Relaxed structures from a DFT study of these cases:
- (cyclopentadienyl)tris(dimethylamido)hafnium adsorbed on a full inhibitor layer of 1-octanethiol (bound by OctSH → C8H17S* + ½ H2; 6.1 per nm²) on bare W(110)
- the reaction [C8H17S]* + HfCp(NMe2)3 → NMe2* + [C8H17S]Hf(C5H5)(NMe2)2 (HfCp(NMe2)3 = (cyclopentadienyl)tris(dimethylamido)hafnium) at a full inhibitor layer of 1-octanethiol (bound by OctSH → C8H17S* + ½ H2; 6.1 per nm²) on bare W(110)
- the reaction HfCp(NMe2)3 → Hf(C5H5)(NMe2)2* + NMe2* (HfCp(NMe2)3 = (cyclopentadienyl)tris(dimethylamido)hafnium) at a full inhibitor layer of 1-octanethiol (bound by OctSH → C8H17S* + ½ H2; 6.1 per nm²) on bare W(110)
- the reaction HfCp(NMe2)3 → C11H22HfN3* + H* (by C-H scission; HfCp(NMe2)3 = (cyclopentadienyl)tris(dimethylamido)hafnium) at a full inhibitor layer of 1-octanethiol (bound by OctSH → C8H17S* + ½ H2; 6.1 per nm²) on bare W(110)
- (cyclopentadienyl)tris(dimethylamido)hafnium adsorbed on a full inhibitor layer of 1-octanethiol (bound by OctSH → C8H17S* + ½ H2; 6.1 per nm²), less one molecule per cell, on bare W(110)
- the reaction HfCp(NMe2)3 → C11H22HfN3* + H* (by C-H scission; HfCp(NMe2)3 = (cyclopentadienyl)tris(dimethylamido)hafnium) at a full inhibitor layer of 1-octanethiol (bound by OctSH → C8H17S* + ½ H2; 6.1 per nm²), less one molecule per cell, on bare W(110)
- the reaction [C8H17S]* + HfCp(NMe2)3 → NMe2* + [C8H17S]Hf(C5H5)(NMe2)2 (HfCp(NMe2)3 = (cyclopentadienyl)tris(dimethylamido)hafnium) at a full inhibitor layer of 1-octanethiol (bound by OctSH → C8H17S* + ½ H2; 6.1 per nm²), less one molecule per cell, on bare W(110)
- the reaction HfCp(NMe2)3 → Hf(C5H5)(NMe2)2* + NMe2* (HfCp(NMe2)3 = (cyclopentadienyl)tris(dimethylamido)hafnium) at a full inhibitor layer of 1-octanethiol (bound by OctSH → C8H17S* + ½ H2; 6.1 per nm²), less one molecule per cell, on bare W(110)

They can include metastable forms and reference structures, such as a clean host or a free molecule. Learned potentials proposed many of the starting structures, and made any amorphous part.

A slab (C83H176HfN3S9W84), relaxed in r2SCAN+rVV10 with the first 42 atoms held:
356
Lattice="12.9382 0 0 -5.9863 11.47 0 0 0 40" pbc="T T F"
W 3.862 0.273 6
W 11.586 0.819 6
W 6.373 1.365 6
W 1.159 1.912 6
W 8.883 2.458 6
W 3.669 3.004 6
W -1.545 3.55 6
W 6.179 4.096 6
W 0.965 4.643 6
W 8.69 5.189 6
W 3.476 5.735 6
W -1.738 6.281 6
W 5.986 6.827 6
W 0.772 7.374 6
W 8.497 7.92 6
W 3.283 8.466 6
W -1.931 9.012 6
W 5.793 9.558 6
W 0.579 10.104 6
W -4.635 10.651 6
W 3.09 11.197 6
W 0 0 8.235
W 7.724 0.546 8.235
W 2.51 1.092 8.235
W 10.235 1.639 8.235
W 5.021 2.185 8.235
W -0.193 2.731 8.235
W 7.531 3.277 8.235
W 2.317 3.823 8.235
W 10.042 4.37 8.235
W 4.828 4.916 8.235
W -0.386 5.462 8.235
W 7.338 6.008 8.235
W 2.124 6.554 8.235
W -3.09 7.101 8.235
W 4.635 7.647 8.235
W -0.579 8.193 8.235
W 7.145 8.739 8.235
W 1.931 9.285 8.235
W -3.283 9.832 8.235
W 4.441 10.378 8.235
W -0.772 10.924 8.235
W 3.858 0.271 10.476
W 11.589 0.823 10.472
W 6.373 1.361 10.477
W 1.158 1.919 10.464
W 8.877 2.467 10.465
W 3.68 3.004 10.465
W -1.539 3.552 10.464
W 6.175 4.094 10.476
W 0.967 4.646 10.473
W 8.691 5.183 10.478
W 3.475 5.742 10.464
W -1.744 6.29 10.466
W 5.997 6.827 10.464
W 0.778 7.375 10.464
W 8.493 7.918 10.476
W 3.285 8.469 10.472
W -1.931 9.006 10.477
W 5.793 9.565 10.463
W 0.574 10.113 10.464
W -4.624 10.65 10.464
W 3.096 11.199 10.463
W -0.004 0.012 12.641
W 10.247 1.637 12.642
W -0.19 2.735 12.644
W 2.313 3.835 12.641
W -0.374 5.46 12.642
W 2.127 6.559 12.643
W 4.631 7.659 12.64
W 1.943 9.284 12.641
W 4.445 10.382 12.642
W 7.736 0.55 12.667
W 2.512 1.104 12.67
W 5.02 2.197 12.667
W 7.542 3.284 12.677
W 10.052 4.372 12.672
W 4.829 4.928 12.67
W 7.337 6.02 12.665
W -3.08 7.106 12.676
W -0.569 8.196 12.67
W 7.146 8.751 12.669
W -3.284 9.844 12.666
W -0.763 10.928 12.672
S 11.324 0.379 14.474
S 0.701 4.202 14.478
S 3.021 8.028 14.475
S 6.357 0.384 14.665
S 5.341 3.624 14.661
S 8.676 4.2 14.678
S 7.66 7.446 14.659
S -1.945 8.024 14.674
S -2.962 11.269 14.66
H 9.378 2.107 15.725
H 3.174 3.267 15.73
H -1.243 5.928 15.713
H 5.494 7.088 15.725
H 1.075 9.759 15.7
H -5.129 10.914 15.727
H 2.9 6.119 15.947
H 4.327 1.952 16.025
H 0.579 2.294 15.952
H 7.67 2.494 16.007
C 8.685 2.902 16.01
C 4.205 3.038 16.01
H -0.939 3.23 15.957
C 0.151 3.299 16.029
H 6.646 5.771 16.018
H -2.951 6.314 15.996
C -1.936 6.722 16
C 6.525 6.857 16.005
H 1.383 7.054 15.955
C 2.473 7.124 16.025
H -3.976 9.599 16.025
H 5.223 9.944 15.951
H -0.632 10.144 15.99
C 0.382 10.553 15.989
C -4.098 10.685 16.008
H 3.702 10.875 15.956
C 4.792 10.948 16.026
C 11.236 0.218 17.269
H 12.327 0.325 17.252
H 10.833 1.237 17.259
C 9.013 3.562 17.339
C 4.644 3.666 17.321
C 0.61 4.036 17.274
H 1.701 4.139 17.259
H 0.21 5.057 17.265
C -1.608 7.378 17.329
C 6.964 7.482 17.318
H 8.061 7.506 17.348
C 2.933 7.86 17.269
H 4.024 7.964 17.252
H 2.533 8.881 17.26
C 0.716 11.212 17.315
C -3.66 11.314 17.319
H -2.562 11.339 17.35
H 6.21 0.722 17.357
H 2.009 0.894 17.356
H 5.741 3.691 17.35
H 10.089 3.772 17.395
H 8.521 4.543 17.376
H 4.326 4.715 17.359
H -0.532 7.587 17.388
H -2.1 8.359 17.37
H 6.647 8.532 17.358
H 1.792 11.421 17.37
H 9.016 1.754 18.535
H 4.524 1.888 18.524
H 7.486 2.598 18.508
H 3.056 2.837 18.542
H -1.607 5.567 18.521
H 6.838 5.703 18.518
H -3.137 6.412 18.495
C -2.051 6.569 18.544
H 5.373 6.655 18.536
H 0.72 9.4 18.503
H -3.784 9.537 18.523
H -0.81 10.245 18.48
C 0.275 10.402 18.528
H -5.25 10.489 18.539
H 0.587 2.309 18.564
C 8.571 2.756 18.557
C 4.15 2.92 18.556
H -0.911 3.212 18.563
C 0.181 3.329 18.557
H 2.914 6.133 18.557
C 6.466 6.735 18.55
H 1.416 7.034 18.559
C 2.507 7.153 18.552
H 5.233 9.961 18.557
C -4.157 10.57 18.553
H 3.733 10.861 18.557
C 4.824 10.98 18.551
C 11.246 0.237 19.818
H 12.337 0.357 19.818
H 6.198 0.634 19.838
H 10.837 1.255 19.817
C 4.601 3.588 19.848
H 5.693 3.705 19.83
C 0.619 4.058 19.822
H 1.71 4.175 19.818
H 0.212 5.077 19.817
C 6.917 7.403 19.842
H 8.01 7.512 19.828
C 2.945 7.881 19.817
H 4.036 8.002 19.812
H -2.114 8.276 19.847
H 2.535 8.898 19.815
C 0.634 11.09 19.837
C -3.706 11.237 19.846
H -2.613 11.347 19.833
H 1.884 0.791 19.882
C 8.929 3.449 19.866
H 10.018 3.588 19.915
H 8.506 4.462 19.864
H 4.198 4.609 19.887
C -1.692 7.262 19.851
H -0.603 7.401 19.899
H 6.522 8.427 19.876
H 1.723 11.227 19.889
H -0.933 10.226 21.034
H 8.868 1.689 21.108
H 4.618 1.825 21.082
H 0.594 2.325 21.099
H 7.369 2.588 21.078
H 3.104 2.697 21.114
C 8.46 2.708 21.112
C 4.192 2.836 21.106
H -0.901 3.23 21.106
C 0.192 3.347 21.099
H -1.753 5.509 21.105
H 6.926 5.649 21.094
H 2.933 6.146 21.09
H -3.251 6.412 21.073
C -2.16 6.529 21.101
H 5.411 6.522 21.105
C 6.499 6.661 21.104
H 1.428 7.034 21.087
C 2.519 7.163 21.09
H 0.562 9.321 21.061
H -3.702 9.477 21.085
H 5.235 9.967 21.082
C 0.159 10.341 21.072
H -5.214 10.353 21.104
C -4.125 10.49 21.104
H 3.735 10.862 21.079
C 4.826 10.986 21.087
C 11.228 0.218 22.372
H 12.319 0.336 22.392
H 6.127 0.574 22.387
H 1.867 0.738 22.399
H 10.82 1.237 22.382
C 8.855 3.406 22.408
C 4.623 3.536 22.389
H 9.945 3.538 22.433
H 5.713 3.671 22.385
C 0.634 4.06 22.369
H 1.724 4.184 22.356
H 8.438 4.422 22.416
H 4.202 4.55 22.41
H 0.223 5.078 22.381
C -1.756 7.245 22.382
H -0.664 7.364 22.403
C 6.92 7.38 22.378
H 8.01 7.511 22.381
C 2.937 7.876 22.368
H 4.027 8.005 22.377
H -2.159 8.266 22.367
H 6.504 8.396 22.373
H 2.52 8.891 22.375
C 0.55 11.026 22.373
H 1.641 11.15 22.407
C -3.703 11.192 22.387
H -2.613 11.323 22.392
H 4.61 1.772 23.615
H 0.616 2.308 23.613
H 7.324 2.521 23.632
C 4.207 2.79 23.649
C 0.226 3.333 23.644
H 2.919 6.124 23.611
H -3.298 6.416 23.631
H 5.401 6.534 23.639
H 1.413 7.006 23.608
C 2.502 7.138 23.628
H 0.513 9.263 23.598
H -3.729 9.437 23.624
H 5.199 9.93 23.607
H -1 10.133 23.56
H -5.225 10.334 23.636
C 0.086 10.273 23.61
C -4.135 10.455 23.647
H 3.697 10.819 23.585
C 4.786 10.946 23.621
H 8.84 1.658 23.656
H 3.117 2.672 23.654
C 8.41 2.666 23.664
H -0.866 3.231 23.672
H -1.792 5.532 23.684
H 6.911 5.658 23.666
C -2.209 6.546 23.657
C 6.489 6.67 23.654
C 11.163 0.177 24.913
C 4.659 3.477 24.931
C 0.714 4.03 24.907
H 1.802 4.133 24.9
C -1.808 7.304 24.916
C 6.9 7.419 24.914
C 2.913 7.841 24.914
H -2.227 8.314 24.92
H 6.487 8.432 24.921
C 0.453 10.975 24.908
C -3.708 11.151 24.932
H 12.248 0.287 24.992
H 5.976 0.494 24.962
H 1.87 0.695 24.984
H 10.729 1.179 24.956
C 8.8 3.382 24.951
H 5.75 3.544 24.972
H 9.882 3.54 25.004
H 8.329 4.369 25.013
H 4.267 4.497 24.993
H 0.293 5.036 24.988
H -0.721 7.403 24.987
H 7.988 7.515 24.978
H 3.999 7.947 24.976
H 2.484 8.845 24.965
H 1.535 11.122 24.988
H -2.619 11.237 24.993
H 8.508 2.817 25.841
H 4.322 2.934 25.817
H 0.435 3.479 25.807
H -2.153 6.796 25.818
H 6.555 6.916 25.819
H 2.58 7.291 25.797
H 0.126 10.408 25.783
H -4.05 10.608 25.816
H 4.831 11.098 25.793
H 11.299 2.411 26.812
H -1.442 4.839 26.789
H 6.82 1.098 27.05
H 6.602 4.711 27.054
H 8.841 6.154 27.206
H 6.152 2.654 27.548
C 6.573 1.722 27.92
C 11.132 2.45 27.899
C -1.55 4.805 27.884
C 7.039 5.098 27.962
C 8.22 5.867 28.041
H 10.49 1.606 28.158
H -1.942 5.766 28.218
N 10.539 3.713 28.298
H -0.535 4.698 28.297
H 8.545 0.019 28.431
H -0.83 2.293 28.384
H 5.783 1.191 28.475
N 7.737 1.955 28.747
C 8.227 0.682 29.251
Hf 8.736 3.676 29.255
C 6.537 4.926 29.276
C 8.455 6.168 29.403
H 5.652 4.37 29.548
H 7.443 0.148 29.809
H 9.289 6.729 29.799
H 9.077 0.825 29.921
C 7.411 5.589 30.167
H -1.531 3.585 30.952
N 9.364 3.174 31.13
H 7.312 5.636 31.241
H 7.394 2.668 31.66
C 10.68 3.305 31.715
C 8.382 2.78 32.117
H 11.009 2.359 32.172
H 10.703 4.068 32.509
H 8.639 1.814 32.578
H 8.293 3.515 32.933

A slab (C83H176HfN3S9W84), relaxed in r2SCAN+rVV10 with the first 42 atoms held:
356
Lattice="12.9382 0 0 -5.9863 11.47 0 0 0 40" pbc="T T F"
W 3.862 0.273 6
W 11.586 0.819 6
W 6.373 1.365 6
W 1.159 1.912 6
W 8.883 2.458 6
W 3.669 3.004 6
W -1.545 3.55 6
W 6.179 4.096 6
W 0.965 4.643 6
W 8.69 5.189 6
W 3.476 5.735 6
W -1.738 6.281 6
W 5.986 6.827 6
W 0.772 7.374 6
W 8.497 7.92 6
W 3.283 8.466 6
W -1.931 9.012 6
W 5.793 9.558 6
W 0.579 10.104 6
W -4.635 10.651 6
W 3.09 11.197 6
W 0 0 8.235
W 7.724 0.546 8.235
W 2.51 1.092 8.235
W 10.235 1.639 8.235
W 5.021 2.185 8.235
W -0.193 2.731 8.235
W 7.531 3.277 8.235
W 2.317 3.823 8.235
W 10.042 4.37 8.235
W 4.828 4.916 8.235
W -0.386 5.462 8.235
W 7.338 6.008 8.235
W 2.124 6.554 8.235
W -3.09 7.101 8.235
W 4.635 7.647 8.235
W -0.579 8.193 8.235
W 7.145 8.739 8.235
W 1.931 9.285 8.235
W -3.283 9.832 8.235
W 4.441 10.378 8.235
W -0.772 10.924 8.235
W 3.858 0.272 10.476
W 11.588 0.823 10.472
W 6.373 1.361 10.477
W 1.158 1.919 10.463
W 8.877 2.467 10.466
W 3.679 3.004 10.466
W -1.539 3.553 10.464
W 6.175 4.095 10.476
W 0.967 4.646 10.472
W 8.69 5.184 10.478
W 3.475 5.742 10.463
W -1.744 6.29 10.466
W 5.997 6.827 10.465
W 0.778 7.376 10.464
W 8.493 7.918 10.477
W 3.285 8.469 10.471
W -1.931 9.007 10.477
W 5.793 9.565 10.463
W 0.573 10.113 10.464
W -4.624 10.651 10.466
W 3.096 11.2 10.463
W -0.006 0.013 12.642
W 10.248 1.638 12.643
W -0.19 2.735 12.641
W 2.311 3.836 12.642
W -0.373 5.461 12.643
W 2.127 6.56 12.641
W 4.629 7.659 12.641
W 1.944 9.285 12.64
W 4.444 10.382 12.64
W 7.736 0.55 12.667
W 2.51 1.104 12.669
W 5.02 2.198 12.669
W 7.542 3.284 12.674
W 10.052 4.372 12.671
W 4.827 4.928 12.669
W 7.336 6.02 12.667
W -3.08 7.106 12.674
W -0.569 8.196 12.67
W 7.144 8.751 12.669
W -3.284 9.845 12.668
W -0.763 10.928 12.669
S 11.313 0.372 14.478
S 0.693 4.198 14.48
S 3.017 8.031 14.478
S 6.351 0.393 14.66
S 5.336 3.63 14.66
S 8.671 4.208 14.673
S 7.656 7.45 14.658
S -1.949 8.031 14.671
S -2.968 11.273 14.66
H 9.372 2.121 15.735
H 3.167 3.281 15.727
H -1.245 5.942 15.723
H 5.489 7.099 15.726
H 1.069 9.774 15.706
H -5.137 10.927 15.726
H 0.553 2.283 15.945
H -0.96 3.224 15.945
H 2.877 6.112 15.938
H 1.363 7.054 15.941
H 4.32 1.968 16.035
H 7.662 2.506 16.005
C 8.675 2.916 16.011
C 4.198 3.054 16.01
C 0.13 3.289 16.024
H 6.642 5.785 16.03
H -2.956 6.321 15.994
C -1.943 6.734 16.002
C 6.519 6.872 16.009
C 2.453 7.118 16.019
H -3.985 9.614 16.036
H 5.196 9.935 15.951
H -0.64 10.157 15.988
C 0.373 10.568 15.989
C -4.107 10.7 16.01
H 3.68 10.871 15.951
C 4.77 10.94 16.027
C 11.21 0.206 17.274
H 12.301 0.306 17.264
H 1.999 0.92 17.344
H 10.814 1.227 17.264
C 8.994 3.585 17.337
C 4.637 3.694 17.316
H 5.735 3.723 17.343
C 0.583 4.017 17.275
H 1.675 4.112 17.268
H 4.315 4.742 17.347
H 0.192 5.041 17.266
C -1.626 7.398 17.33
C 6.958 7.508 17.317
H 8.056 7.534 17.345
C 2.908 7.846 17.271
H 4 7.943 17.262
H 6.639 8.557 17.348
H 2.515 8.869 17.263
C 0.699 11.234 17.313
C -3.669 11.34 17.316
H -2.572 11.366 17.346
H 6.183 0.739 17.351
H 10.067 3.808 17.395
H 8.49 4.56 17.37
H -0.554 7.622 17.39
H -2.132 8.373 17.367
H 1.773 11.454 17.368
H 9.011 1.779 18.537
H 4.523 1.924 18.531
H 7.475 2.612 18.51
H 3.055 2.871 18.548
H -1.609 5.588 18.523
H 6.836 5.737 18.53
H -3.146 6.42 18.497
C -2.062 6.586 18.546
H 5.37 6.688 18.543
H 1.375 7.03 18.548
C 2.467 7.138 18.548
H 0.716 9.423 18.503
H -3.795 9.573 18.533
H -0.82 10.257 18.479
C 0.264 10.422 18.527
H -5.259 10.527 18.543
H 0.534 2.286 18.56
C 8.559 2.778 18.558
C 4.148 2.955 18.557
H -0.953 3.206 18.552
C 0.139 3.311 18.553
H 2.864 6.114 18.555
C 6.463 6.769 18.555
H 5.183 9.946 18.56
C -4.166 10.606 18.556
H 3.692 10.859 18.552
C 4.785 10.969 18.553
C 11.204 0.221 19.824
H 12.296 0.334 19.83
H 6.179 0.656 19.835
H 10.802 1.242 19.822
C 4.601 3.63 19.845
H 5.693 3.743 19.829
C 0.578 4.033 19.822
H 1.67 4.143 19.821
H 0.18 5.056 19.817
C 6.914 7.444 19.844
H 8.007 7.55 19.832
C 2.904 7.86 19.817
H 3.996 7.974 19.819
H -2.137 8.295 19.846
H 2.501 8.881 19.815
C 0.618 11.114 19.835
C -3.714 11.281 19.844
H -2.621 11.385 19.834
H 1.882 0.837 19.872
C 8.913 3.476 19.865
H 10.001 3.62 19.915
H 8.485 4.488 19.86
H 4.203 4.653 19.879
C -1.708 7.283 19.852
H -0.62 7.429 19.9
H 6.522 8.47 19.871
H 1.706 11.255 19.888
H -0.947 10.248 21.032
H 8.851 1.716 21.107
H 4.611 1.872 21.086
H 0.54 2.299 21.096
H 7.353 2.616 21.077
H 3.099 2.748 21.111
C 8.444 2.735 21.111
C 4.188 2.885 21.106
H -0.95 3.213 21.102
C 0.143 3.323 21.097
H -1.761 5.532 21.109
H 6.914 5.697 21.102
H 2.875 6.124 21.088
H -3.263 6.428 21.075
C -2.172 6.549 21.103
H 5.402 6.574 21.107
C 6.491 6.71 21.108
H 1.376 7.021 21.08
C 2.468 7.144 21.088
H 0.55 9.345 21.06
H -3.726 9.527 21.091
H 5.177 9.949 21.086
H -5.23 10.416 21.105
C 0.144 10.365 21.071
C -4.14 10.544 21.105
H 3.681 10.852 21.074
C 4.773 10.971 21.089
C 11.169 0.199 22.378
H 12.261 0.313 22.406
H 6.113 0.601 22.382
H 1.861 0.796 22.396
H 10.767 1.22 22.388
C 8.838 3.433 22.407
C 4.616 3.587 22.388
H 9.93 3.555 22.437
H 5.705 3.724 22.385
C 0.588 4.034 22.367
H 1.679 4.159 22.35
H 8.43 4.453 22.411
H 4.194 4.601 22.406
H 0.177 5.052 22.383
C -1.771 7.271 22.382
H -0.679 7.387 22.406
C 6.911 7.432 22.38
H 8.001 7.564 22.384
C 2.885 7.853 22.369
H 3.975 7.98 22.38
H -2.171 8.293 22.36
H 6.495 8.448 22.373
H 2.47 8.869 22.377
C 0.534 11.052 22.37
C -3.713 11.248 22.386
H 1.625 11.174 22.407
H -2.623 11.374 22.388
H 4.605 1.825 23.617
H 0.574 2.279 23.608
H 7.292 2.566 23.625
H 3.108 2.72 23.648
C 4.197 2.842 23.648
C 0.187 3.305 23.643
H 2.863 6.1 23.61
H -3.321 6.453 23.629
H 5.392 6.587 23.643
H 1.357 6.981 23.603
C 2.446 7.114 23.627
H 0.492 9.294 23.604
H -3.743 9.495 23.622
H 5.129 9.91 23.612
H -1.02 10.165 23.556
C 0.066 10.303 23.609
H -5.235 10.397 23.641
C -4.145 10.514 23.648
H 3.628 10.799 23.577
C 4.716 10.926 23.624
H 8.797 1.685 23.655
C 8.38 2.698 23.661
H -0.906 3.204 23.677
H -1.815 5.568 23.699
H 6.903 5.712 23.671
C -2.232 6.582 23.66
C 6.48 6.724 23.658
C 11.08 0.155 24.921
H 5.958 0.538 24.94
C 4.641 3.532 24.931
C 0.684 3.999 24.903
H 1.772 4.099 24.893
C -1.84 7.352 24.914
C 6.89 7.474 24.918
C 2.85 7.815 24.916
H -2.249 8.366 24.899
H 6.477 8.487 24.924
C 0.427 11.014 24.903
C -3.708 11.208 24.93
H 12.164 0.266 25.013
H 1.861 0.747 24.995
H 10.645 1.156 24.963
C 8.771 3.41 24.95
H 9.855 3.55 25.012
H 5.732 3.596 24.983
H 8.317 4.404 25.006
H 4.251 4.552 24.989
H 0.265 5.005 24.989
H -0.752 7.443 24.999
H 7.978 7.57 24.983
H 3.935 7.926 24.982
H 2.415 8.816 24.972
H 1.509 11.152 24.995
H -2.619 11.303 24.976
H 8.462 2.85 25.838
H 4.296 2.991 25.815
H 0.407 3.447 25.804
H -2.201 6.861 25.819
H 6.545 6.972 25.824
H 2.518 7.258 25.796
H 0.086 10.46 25.781
H -4.033 10.656 25.816
H 4.739 11.074 25.796
H -1.495 4.869 26.719
H 11.301 2.434 26.766
H 6.691 1.22 26.966
H 6.564 4.748 27.064
H 8.803 6.189 27.212
H 6.033 2.719 27.624
C -1.585 4.836 27.815
C 6.491 1.771 27.896
C 11.138 2.479 27.853
C 7.016 5.116 27.973
H 10.514 1.625 28.124
C 8.198 5.881 28.051
H 8.536 0.074 28.174
N 10.524 3.735 28.245
H -0.561 4.741 28.211
H -1.981 5.793 28.154
H -0.819 2.344 28.335
H 5.747 1.183 28.457
N 7.699 1.964 28.668
C 8.229 0.664 29.052
Hf 8.729 3.658 29.215
C 6.539 4.907 29.291
C 8.462 6.144 29.415
H 7.47 0.071 29.586
H 5.658 4.346 29.566
H 9.092 0.769 29.711
H 9.303 6.695 29.81
C 7.431 5.545 30.184
H -1.494 3.443 30.842
N 9.396 3.076 31.053
H 7.349 5.566 31.26
H 7.427 2.591 31.614
C 10.726 3.159 31.612
H 11.04 2.193 32.037
C 8.428 2.669 32.05
H 10.786 3.898 32.427
H 8.676 1.682 32.471
H 8.375 3.377 32.893
